Crystal  Symmetry  Case  Method  Result  experimental value
ordered In₀.₂₅Ga₀.₅Al₀.₂₅P  P1  silicon atom occupying a phosphorus lattice site (Si(P)) (site 4 of 8), substitution level 1/16  r2SCAN meta-GGA  unit-cell parameter a 3.903 Å; lattice parameter b 6.961 Å; c lattice constant 13.66 Å; mean dopant–neighbour distance over the 4 closest atoms 2.390 Å; lattice volume change on a per-atom basis 0.468 %  -
Ba₂VS₄  P2₁/m  chromium atom occupying a vanadium lattice site (Cr(V)), substitution level 1/4  r2SCAN meta-GGA  unit-cell parameter a 6.825 Å; lattice parameter b 6.691 Å; c lattice constant 8.981 Å; mean dopant–neighbour distance over the 4 closest atoms 2.178 Å; lattice volume change on a per-atom basis -0.307 %  -
ordered CdS₀.₂Te₀.₈  I-4m2  -  r2SCAN meta-GGA  unit-cell parameter a 4.556 Å; c lattice constant 31.85 Å  -
Mg2InN  R-3m  -  r2SCAN meta-GGA  unit-cell parameter a 3.219 Å; c lattice constant 22.66 Å; density 4.347 g/cm³; mean nearest-neighbour (NN) spacing 2.396 Å; minimum nearest-neighbour distance 2.122 Å  -
tetragonal SrHfO3  I4/mcm  In substituting for Sr, 1 in 8  r2SCAN meta-GGA  unit-cell parameter a 5.743 Å; c lattice constant 8.260 Å; mean dopant–neighbour distance over the 8 closest atoms 2.764 Å; lattice volume change on a per-atom basis -0.419 %  -
pyrochlore Y₂Mo₂O₇  -  -  r2SCAN meta-GGA  unit-cell parameter a 10.27 Å  a = 10.2 Å (pyrochlore, polycrystal, approximate)
α-Bi  -  substitutional arsenic impurity (As(Bi)), substitution level 1/32  r2SCAN meta-GGA  unit-cell parameter a 4.512 Å; c lattice constant 12.38 Å; mean dopant–neighbour distance over the 6 closest atoms 3.242 Å; lattice volume change on a per-atom basis -1.070 %  -
W₄C₃Si  P6₃/mmc  indium atom occupying a silicon lattice site (In(Si)), dopant: In, 25%  r2SCAN meta-GGA  unit-cell parameter a 3.137 Å; c lattice constant 22.48 Å; mean dopant–neighbour distance over the 6 closest atoms 3.024 Å; lattice volume change on a per-atom basis 3.340 %  -
LaPt2PdSi2  C2/m  Au substituting for Pt, 1 in 8  r2SCAN meta-GGA  unit-cell parameter a 7.311 Å; lattice parameter b 4.222 Å; c lattice constant 7.099 Å; mean dopant–neighbour distance over the 7 closest atoms 2.746 Å; lattice volume change on a per-atom basis 0.926 %  -
Pt₅GaAs  P4/mmm  tin atom occupying an arsenic lattice site (Sn(As)), substitution level 1/4  r2SCAN meta-GGA  unit-cell parameter a 3.952 Å; c lattice constant 7.179 Å; mean dopant–neighbour distance over the 8 closest atoms 2.636 Å; lattice volume change on a per-atom basis 1.776 %  -
Sr₂AgCuAs₂  P-6m2  -  r2SCAN meta-GGA  unit-cell parameter a 4.407 Å; c lattice constant 8.459 Å  -
ordered GaTe₀.₁₂₅Se₀.₃₇₅S₀.₅  Cm  -  r2SCAN+D3(BJ)  unit-cell parameter a 32.79 Å; lattice parameter b 3.713 Å; c lattice constant 6.406 Å; conventional unit cell angle β 101.2 °  -